* orthorhombic BaSrAuSi3 in Fmmm: r²SCAN unscreened Drude plasma energy 1.62 eV, minimum principal-axis bare plasma energy ħω_p,min 1.25 eV, lowest plasmon energy 11.92 eV, solar-weighted absorptance of an optically thick sample 59 %, VLT (10 nm film) 29 %, hyperbolic spectral bandwidth Δ(ħω) 0.00 eV
* tetragonal Ti3Mn2Ga in P4/mmm: r²SCAN number of 3d electrons per titanium atom in filled states 2.9, occupied Ti 3d band center relative to the Fermi level -1.78 eV, number of 3d electrons per manganese atom in filled states 6.0, occupied Mn 3d band center relative to the Fermi level -1.37 eV, number of 4s electrons per gallium atom in filled states 1.2, occupied Ga 4s band center relative to the Fermi level -6.94 eV
* trigonal KNaIrBr6 in P312: r2SCAN+rVV10 iridium 5d density of states at the Fermi energy per eV per iridium atom 2.28, bromine 4p density of states at the Fermi energy per eV per bromine atom 0.37
* orthorhombic LaZn2Al in Cmcm: r²SCAN C44 38.3 GPa, C55 52.7 GPa, C66 44.4 GPa
* cubic Ni7As in Fm-3m: r²SCAN saturation magnetisation μ_0M_s 0.52 T, spin polarization ratio at the Fermi level -49 %
* monoclinic Ba3ZrV2O9 in C2: r2SCAN+U shifted to the HSE06 gap theoretical excess of the optical onset over the energy gap 0.41 eV, direct-transition absorption onset at α = 10 × 10⁴ cm⁻¹ 3.00 eV, α_direct at λ = 589 nm 0.00 per μm, maximum theoretical PV efficiency for a 0.5-micrometer-thick absorber (direct absorption only) 4.3 %
* Sr2CoH5 in I4mm: HSE theoretical band gap Eg 0.91 eV
* tetragonal Hf5NbIn2 in I4/mmm: r²SCAN interband part of Im ε(ω) at a photon energy of 3 eV 15, interband part of Im ε(ω) at a photon energy of 5 eV 11
* Pb5Zr4TiO15 in P1: r2SCAN shifted to the HSE06 gap n(0) 2.33, high-frequency dielectric constant 5.41, 589 nm refractive index 2.41, long-wavelength refractive-index anisotropy 0.046, optical anisotropy Δn (589 nm) 0.055, Abbe number (νd) 22
* monoclinic Ba2In2Sb3 in C2/m: r2SCAN+rVV10 occupied Sb 5s band center relative to the Fermi level -9.09 eV, number of 5p electrons per antimony atom in filled states 4.1, occupied Sb 5p band center relative to the Fermi level -2.35 eV
* tetragonal ZrPd4As2 in P42/mnm: r²SCAN average partial charge on zirconium by Bader partitioning 1.71 e, average partial charge on palladium by Bader partitioning -0.28 e, average partial charge on arsenic by Bader partitioning -0.30 e
* Pt2AuIn in Pmmm: r²SCAN formation energy -0.31 eV/atom
* Y3Co4Al12 in P63/mmc: r²SCAN C11 260 GPa, C12 63.0 GPa, C13 48.5 GPa, C33 254 GPa, C44 92.8 GPa
* orthorhombic TlCuZrSe3 in Cmcm: r²SCAN number of 4p electrons per selenium atom in filled states 4.6, barycentre of the filled part of the Se 4p band referenced to the valence band edge Ev -3.19 eV
* monoclinic BaPtSb2 in P2/m: r2SCAN+rVV10 B0 52 GPa
* trigonal CsTlNiBr6 in P312: r2SCAN+U+rVV10 shifted to the HSE06 gap n(0) 1.93, high-frequency dielectric constant 3.72, 589 nm refractive index 2.04, long-wavelength refractive-index anisotropy 0.070, optical anisotropy Δn (589 nm) 0.115, direct-transition absorption onset at α = 1 × 10⁴ cm⁻¹ 2.84 eV